Simulation summary

* Mg2CdTe3(33-1) slab (Cc): r2SCAN+rVV10 surface energy per unit area 0.44 J/m^2
* Cu16Cd7ZnSi8Te8S24 (Cm), no spin: r2SCANh ρ 4.81 g/cc
* K2Ag3Cd (P63/mmc): r2SCAN+rVV10 ρ 5.80 g/cc, E_compound − E_competing phases 72 meV per atom, E_coh per atom 2.08 eV/atom, electronic DOS g(E_F) 0.39 per eV per atom
* HoRh2P2 (P-3m1): DFT-r2SCAN (remark: 4f moments left out) total magnetic moment per atom 0.00 μ_B/atom
* Ca2Y3Ge3 (P6_3/mcm): DFT-PBEsol (remark: the magnetic order is undecided) max. atomic moment 0.06 Bohr magnetons, J_s 0.04 T, spin polarization ratio at the Fermi energy (absolute value) 7 %
* Hf4Ge7MoF32 (Pm): r2SCAN+rVV10 (remark: the magnetic order is undecided) max. atomic moment 2.19 Bohr magnetons, J_s 0.07 T, energy gain of the FM state over the most stable alternative spin configuration 0.0 meV per magnetic atom
* MgHg2ZnSe4 (I-4): r2SCAN+rVV10 total magnetic moment per atom 0.00 μ_B/atom
* Cs2SrTaO3F3 (R3m): DFT-r2SCAN formation energy -3.24 eV/atom
* Ni21Sn2B20 (I4/mmm): DFT-r2SCAN incompressibility 249 GPa
* Sc2Hf10Ga4C7Br (R-3m): DFT-r2SCAN total magnetic moment per atom 0.00 μ_B/atom
* CsSe4S5 (P-1): r2SCAN+rVV10 elastic shear modulus 4 GPa, Young's modulus E 12 GPa
* scandium tellurate (P321): DFT-r2SCAN formation energy -2.70 eV/atom
* Zr2N (P4_2/mnm): DFT-r2SCAN total magnetic moment per atom 0.00 μ_B/atom
* Bi3GaO6 (Cmc2_1): DFT-r2SCAN optical dielectric constant calculated with r2SCAN 5.62
* half-Heusler HfIrSb: r2SCAN+rVV10 computed band gap 1.45 eV
* Ag2GaBO4 (I-4): DFT-r2SCAN formation energy -1.48 eV/atom
* Ag4(SO4)Te (P2_13): DFT-r2SCAN optical dielectric constant calculated with r2SCAN 6.35
* CsHf3ZrN5 (Pm): r2SCAN+rVV10 ρ 7.55 g/cc, E_compound − E_competing phases 38 meV per atom, E_coh per atom 6.81 eV/atom, electronic DOS g(E_F) 0.11 per eV per atom
* MgSi(BO3)2 (R-3): DFT-HSE06 computed band gap 7.80 eV
* BeZnGe2As4(210) slab (Pc): DFT-r2SCAN surface energy per unit area 0.69 J/m^2
* lanthanum sulfofluoride (P6_3/mmc): DFT-r2SCAN computed band gap 3.39 eV [measured: LaSF (tetragonal, PbFCl type, P4/nmm): optical gap = 3.0 eV (diffuse reflectance)]
* AcAl3Te6 (P4/ncc): DFT-HSE06 computed band gap 2.06 eV
* ScW2Mo(001) slab (P4/nmm): DFT-r2SCAN WF 2.87 eV
* TiCuSi(001) slab (Pnma), sites: 1: RPA, on RPBE's structures RPA adsorption energy of H -0.83 eV